{"formula": "B2F7Rb", "sg": "P1", "xc": "r²SCAN+rVV10", "total (electronic + ionic) dielectric constant": 4.6}